Computed values

Experimentally, Pd3Fe (Pm-3m) has a = 3.851 Å (cP4, L1_2 type). With DFT-PBE, we obtain for L12 Pd3Fe (space group Pm-3m) a lattice constant a of 3.887 Å. With DFT-PBEsol, we obtain for a Bi atom occupying a Te lattice site (site 4 of 4) in cadmium mercury telluride (Cd3HgTe4) (space group R3m) (1 in 16) a lattice constant a of 4.586 Å, a lattice constant c of 45.36 Å, a mean distance from the doped site to its 4 nearest neighbours of 2.823 Å and a change in volume per atom of 0.315 %. Calculations on a Ge atom occupying an Al lattice site in copper gallium aluminum sulfide (Cu2GaAlS4) (space group I-4) (1 in 4) with DFT-PBE yield a lattice constant a of 5.376 Å, a lattice constant c of 10.66 Å, a mean distance from the doped site to its 4 nearest neighbours of 2.441 Å and a change in volume per atom of 1.466 %. With PBE+D3(BJ), we obtain for Br substituting for Se (site 2 of 3) in Nb2W2S5Se3 (space group P3m1) (1 in 9) a lattice constant a of 3.268 Å, a lattice constant c of 24.62 Å, a mean distance from the doped site to its 3 nearest neighbours of 2.630 Å and a change in volume per atom of 0.187 %. With DFT-PBE, we obtain for a 2D form of Hf3S4Se2 a lattice constant a of 3.694 Å, a lattice constant b of 19.14 Å and a height between the outermost atoms of 3.068 Å. With DFT-PBEsol, we obtain for a La atom occupying a Mg lattice site (site 2 of 2) in magnesium zinc oxide (Mg2Zn5O7) (space group R3m) (1 in 6) a lattice constant a of 3.277 Å, a lattice constant c of 55.22 Å, a mean distance from the doped site to its 4 nearest neighbours of 2.254 Å and a change in volume per atom of 3.611 %. Calculations on Sr4HgCdGe2 (space group R-3m) with DFT-PBEsol yield a lattice constant a of 5.455 Å and a lattice constant c of 26.74 Å. Calculations on tantalum niobium nitride (TaNbN) (space group P3m1) with DFT-PBEsol yield a lattice constant a of 3.100 Å and a lattice constant c of 4.799 Å. Calculations on indium gallium nitride (InGa2N3) (space group P3m1) with DFT-PBEsol yield a lattice constant a of 3.293 Å and a lattice constant c of 16.23 Å. With DFT-PBEsol, we obtain for face-centered cubic Mg a lattice constant a of 4.491 Å. Calculations on a Zn atom occupying a Ni lattice site in Co-Ni-Al compound CoNiAl3 (space group R3m) (14.3% Zn) with DFT-PBEsol yield a lattice constant a of 2.749 Å, a lattice constant c of 30.83 Å, a mean distance from the doped site to its 12 nearest neighbours of 2.697 Å and a change in volume per atom of 1.335 %. Calculations on In2Al3As5 (space group I-4m2) with DFT-PBEsol yield a lattice constant a of 4.129 Å, a lattice constant c of 29.15 Å, a density of 4.577 g/cm³, a mean distance to the nearest neighbour of 2.500 Å and a shortest distance between two atoms of 2.470 Å.